compound  space group  theory  result
Ba2Sr6MnTi7O24  Cmm2  r2SCAN+U  average Bader volume of Ba 19.7 Å3; average Bader volume of Sr 15.5 Å3; average Bader volume of Mn 6.7 Å3; average Bader volume of Ti 6.7 Å3; average Bader volume of O 12.3 Å3
InHfTaO6  P-31c  r2SCAN  average Bader volume of In 12.0 Å3; average Bader volume of Hf 9.9 Å3; average Bader volume of Ta 9.0 Å3; average Bader volume of O 13.3 Å3
YAlTeO6  P-31c  r2SCAN  average Bader volume of Y 12.8 Å3; average Bader volume of Al 3.2 Å3; average Bader volume of Te 8.3 Å3; average Bader volume of O 13.7 Å3
BaPtSi  P21/c  r2SCAN  average Bader volume of Ba 27.6 Å3; average Bader volume of Pt 29.6 Å3; average Bader volume of Si 20.3 Å3
Ba2Pd3P  Pmm2  r2SCAN  average Bader volume of Ba 26.4 Å3; average Bader volume of Pd 25.2 Å3; average Bader volume of P 23.4 Å3
Ba3B2S6  C2/c  r2SCAN+rVV10  average Bader volume of Ba 26.5 Å3; average Bader volume of B 4.7 Å3; average Bader volume of S 33.2 Å3
Sc2AuZn  Fm-3m  r2SCAN  average Bader volume of Sc 11.5 Å3; average Bader volume of Au 30.8 Å3; average Bader volume of Zn 22.0 Å3
K2CuF5  P4/mmm  r2SCAN  average Bader volume of K 19.1 Å3; average Bader volume of Cu 6.8 Å3; average Bader volume of F 14.9 Å3
Ti5Ir4Cu  P4/mmm  r2SCAN  average Bader volume of Ti 9.3 Å3; average Bader volume of Ir 21.2 Å3; average Bader volume of Cu 16.7 Å3
Sc2PdB6  Pbam  r2SCAN  average Bader volume of Sc 9.5 Å3; average Bader volume of Pd 14.3 Å3; average Bader volume of B 9.1 Å3
Ca2Pd6P3  P-62m  r2SCAN  average Bader volume of Ca 12.7 Å3; average Bader volume of Pd 18.5 Å3; average Bader volume of P 17.5 Å3
Sc3Au11  Immm  r2SCAN  average Bader volume of Sc 10.9 Å3; average Bader volume of Au 21.2 Å3
KCaBO3  C2/m  r2SCAN  average Bader volume of K 18.0 Å3; average Bader volume of Ca 14.0 Å3; average Bader volume of B 1.8 Å3; average Bader volume of O 17.7 Å3
CaMg2Se3  Immm  r2SCAN  average Bader volume of Ca 13.1 Å3; average Bader volume of Mg 6.4 Å3; average Bader volume of Se 36.2 Å3
HgSbAs  P3m1  r2SCAN+rVV10  average Bader volume of Hg 27.3 Å3; average Bader volume of Sb 25.8 Å3; average Bader volume of As 23.9 Å3
Sc2PdAl  P4/mmm  r2SCAN  average Bader volume of Sc 11.6 Å3; average Bader volume of Pd 27.1 Å3; average Bader volume of Al 24.2 Å3
Sc2Zn5In  Cmcm  r2SCAN  average Bader volume of Sc 12.8 Å3; average Bader volume of Zn 17.6 Å3; average Bader volume of In 28.9 Å3
Na2Fe(CO3)(PO4)  P21/m  r2SCAN+U  average Bader volume of Na 8.6 Å3; average Bader volume of Fe 8.0 Å3; average Bader volume of C 3.4 Å3; average Bader volume of P 2.8 Å3; average Bader volume of O 16.3 Å3
La6TiGe2S14  P3  r2SCAN  average Bader volume of La 20.8 Å3; average Bader volume of Ti 11.1 Å3; average Bader volume of Ge 12.1 Å3; average Bader volume of S 27.6 Å3
BaCu5As3  Cmcm  r2SCAN  average Bader volume of Ba 25.1 Å3; average Bader volume of Cu 13.2 Å3; average Bader volume of As 21.2 Å3
SrCuSb  I41md  r2SCAN+rVV10  average Bader volume of Sr 20.0 Å3; average Bader volume of Cu 21.0 Å3; average Bader volume of Sb 36.6 Å3
Rb2KAlAs2  Ibam  r2SCAN+rVV10  average Bader volume of Rb 32.3 Å3; average Bader volume of K 21.9 Å3; average Bader volume of Al 8.5 Å3; average Bader volume of As 48.1 Å3
BaRh2Ga2  I4/mmm  r2SCAN  average Bader volume of Ba 25.0 Å3; average Bader volume of Rh 21.4 Å3; average Bader volume of Ga 17.9 Å3
ScPt3Ga2  P63/mmc  r2SCAN  average Bader volume of Sc 10.3 Å3; average Bader volume of Pt 20.5 Å3; average Bader volume of Ga 12.1 Å3